DFT results

Within r²SCAN, BaYZn4 [Immm] is found to have an electronic DOS in a window of about ±0.2 eV centered on the Fermi energy of 0.694 states/eV per atom.
Within HISS, Ti2Co [I4/mmm, No. 139] is found to have an electronic DOS in a window of about ±0.2 eV centered on the Fermi energy of 0.487 states/eV per atom, a degree of spin polarisation around E_F of 24.89 % and a highest spin magnetic moment among all atomic sites of 1.704 Bohr magnetons.
MoCu6Al [P4/mmm, No. 123] was studied in DFT-LDA, where its electronic DOS in a window of about ±0.2 eV centered on the Fermi energy equals 0.360 states/eV per atom.
Within DFT-LDA, Ir4Cu3 [R3, No. 146] is found to have an electronic DOS in a window of about ±0.2 eV centered on the Fermi energy of 0.977 states/eV per atom.
Within r2SCAN+rVV10, MnSnS4 [P2/m] (+3% shear strain between [010] and [001]) is found to have an electronic DOS in a window of about ±0.2 eV centered on the Fermi energy of 0.045 states/eV per atom, a degree of spin polarisation around E_F of 34.15 %, a highest spin magnetic moment among all atomic sites of 3.202 Bohr magnetons, a strain energy of 3.038 meV/atom and a shearing stress (τ) of 1.570 GPa.
Within r2SCAN+SOC, V2Au [C2/m] (-2.4% uniaxial strain along [001], other dimensions held) is found to have an electronic DOS in a window of about ±0.2 eV centered on the Fermi energy of 0.937 states/eV per atom, a strain energy of 6.555 meV/atom and a uniaxial stress (tension positive) of -6.187 GPa.
Within HSE, Ir7Rh2 [P-31m, No. 162] is found to have an electronic DOS in a window of about ±0.2 eV centered on the Fermi energy of 0.732 states/eV per atom, a VRH shear modulus G of 239.9 GPa, a VRH Young's modulus of 593.4 GPa, a C11 of 722.2 GPa, a C12 of 218.0 GPa and a C13 of 188.3 GPa.
Rh3In [Pm-3m] (on the lattice of Pt3In) was studied in WC, where its electronic DOS in a window of about ±0.2 eV centered on the Fermi energy equals 1.312 states/eV per atom and its average Fermi velocity equals 2.675 10⁵ m/s.
PtNb2S4Se2 [C2/m, No. 12] was studied in HSE06+D3(BJ), where its electronic DOS in a window of about ±0.2 eV centered on the Fermi energy equals 0.134 states/eV per atom.
Within r2SCAN+SOC, L21 MnNi2Ga is found to have an electronic DOS in a window of about ±0.2 eV centered on the Fermi energy of 0.668 states/eV per atom, a highest spin magnetic moment among all atomic sites of 3.743 Bohr magnetons and a maximum absolute m_orb over all atomic sites of 0.029 Bohr magnetons. As measured, MnNi2Ga (Fm-3m) has an ordered moment of 2.74 μB (L2_1, for Mn, extrapolated to 0 K, polarised neutron scattering).
Within OFR2, Y2PdZnAl4 [Amm2, No. 38] is found to have an electronic DOS in a window of about ±0.2 eV centered on the Fermi energy of 0.351 states/eV per atom.
Within r²SCAN, NbRu5Al4 [P4/mmm] is found to have an electronic DOS in a window of about ±0.2 eV centered on the Fermi energy of 0.581 states/eV per atom.
Within r²SCAN, SrPtGa [P63/mmc, No. 194] is found to have an electronic DOS in a window of about ±0.2 eV centered on the Fermi energy of 0.547 states/eV per atom, a ħω_p (directional average) of 5.452 eV, an in-plane Drude plasma frequency of 6.038 eV, a c-axis Drude plasma frequency of 4.031 eV, a product of resistivity and electron mean free path, averaged over directions of 12.61 10⁻¹⁶ Ω m² and a ρ_0λ within the basal plane of 10.85 10⁻¹⁶ Ω m².
Within LAK, YScAg [I4mm, No. 107] is found to have an electronic DOS in a window of about ±0.2 eV centered on the Fermi energy of 1.546 states/eV per atom and an average Fermi velocity of 2.105 10⁵ m/s.
Within mTASK, WP2 (tungsten diphosphide) [Cmc21, No. 36] ((100) biaxial strain, ε = -2%) is found to have an electronic DOS in a window of about ±0.2 eV centered on the Fermi energy of 0.164 states/eV per atom.
V2NiSi [P4/mmm, No. 123] was studied in GGA-PBEsol, where its electronic DOS in a window of about ±0.2 eV centered on the Fermi energy equals 0.868 states/eV per atom and its average Fermi velocity equals 2.925 10⁵ m/s.
Ca4Pt2FeNiN2 [I4/mmm, No. 139] ((001) biaxial strain, ε = -0.8%) was studied in r2SCAN+rVV10, where its electronic DOS in a window of about ±0.2 eV centered on the Fermi energy equals 0.331 states/eV per atom, its degree of spin polarisation around E_F equals 34.60 % and its highest spin magnetic moment among all atomic sites equals 2.377 Bohr magnetons.
Within optB88-vdW, Ru5Ga [Cmmm, No. 65] (cell parameters taken from Fe5Ga) is found to have an electronic DOS in a window of about ±0.2 eV centered on the Fermi energy of 0.905 states/eV per atom.
YAg4Al [F-43m, No. 216] was studied in GGA-PBEsol (remark: doubtful: the average over energy may be far from the value at the Fermi level itself, and can even change the other way), where its electronic DOS in a window of about ±0.2 eV centered on the Fermi energy equals 0.172 states/eV per atom.
BaAsF [Cmcm, No. 63] was studied in r²SCAN (remark: doubtful), where its electronic DOS in a window of about ±0.2 eV centered on the Fermi energy equals 0.161 states/eV per atom.
Within WC, ScHfCo4 [F-43m] is found to have an electronic DOS in a window of about ±0.2 eV centered on the Fermi energy of 1.126 states/eV per atom.
Within LDA (VWN), Ni5SbTe2 [I4/mmm] (at 2 GPa) is found to have an electronic DOS in a window of about ±0.2 eV centered on the Fermi energy of 0.705 states/eV per atom.
Within WC, Mo2W5 [R-3m, No. 166] (cell parameters taken from Ti2W5) is found to have an electronic DOS in a window of about ±0.2 eV centered on the Fermi energy of 0.500 states/eV per atom.
Within r²SCAN, Ir2PtNi [I-4m2, No. 119] is found to have an electronic DOS in a window of about ±0.2 eV centered on the Fermi energy of 1.123 states/eV per atom and an average Fermi velocity of 3.519 10⁵ m/s.
Ta3Mo5 [Amm2, No. 38] was studied in r2SCAN+SOC, where its electronic DOS in a window of about ±0.2 eV centered on the Fermi energy equals 0.522 states/eV per atom.
MgTiAu2Si2 [P-6m2, No. 187] (cell parameters taken from MgScAu2Si2) was studied in r²SCAN, where its electronic DOS in a window of about ±0.2 eV centered on the Fermi energy equals 0.291 states/eV per atom, its degree of spin polarisation around E_F equals 42.70 % and its highest spin magnetic moment among all atomic sites equals 0.403 Bohr magnetons.
Ta2NbRu2Cu [P4mm, No. 99] was studied in BEEF-vdW, where its electronic DOS in a window of about ±0.2 eV centered on the Fermi energy equals 0.798 states/eV per atom.
Ti3ZnAl3Si2 [P-62m, No. 189] was studied in TPSS, where its electronic DOS in a window of about ±0.2 eV centered on the Fermi energy equals 0.646 states/eV per atom.
ScAg2Zn3 [P6/mmm, No. 191] was studied in HSE, where its electronic DOS in a window of about ±0.2 eV centered on the Fermi energy equals 0.373 states/eV per atom, its VRH shear modulus G equals 48.57 GPa, its VRH Young's modulus equals 123.4 GPa, its C11 equals 149.0 GPa, its C12 equals 62.53 GPa and its C13 equals 47.07 GPa.
Within HSE, Mg7In [Fm-3m, No. 225] is found to have an electronic DOS in a window of about ±0.2 eV centered on the Fermi energy of 0.369 states/eV per atom.
Within GGA-PBEsol, RuNiMgGa [F-43m, No. 216] (cell parameters taken from RuNiZnGa) is found to have an electronic DOS in a window of about ±0.2 eV centered on the Fermi energy of 0.381 states/eV per atom, an average Fermi velocity of 5.709 10⁵ m/s, a highest spin magnetic moment among all atomic sites of 0.000 Bohr magnetons, a ħω_p (directional average) of 5.347 eV and a product of resistivity and electron mean free path, averaged over directions of 10.80 10⁻¹⁶ Ω m².
Within rMGGAC, RbTaF3 [Pm-3m] is found to have an electronic DOS in a window of about ±0.2 eV centered on the Fermi energy of 1.122 states/eV per atom.